## rhombohedral GaAlO3 (R3c), at 2.5 GPa
PET-MAD-S 1.6 (machine-learned potential) results
volume: 9.0 Å³ per atom

## orthorhombic Al4N2PAs (Imm2)
DFT-LDA results
volume: 19.0 Å³ per atom

## orthorhombic MoReS4 (Pmma)
PBE+D3(BJ) results
volume: 17.0 Å³ per atom

## Pb2HfTiO6 (Fm-3m), -1.2% uniaxial strain along [110]
DFT (PBEsol) results
volume: 13.0 Å³ per atom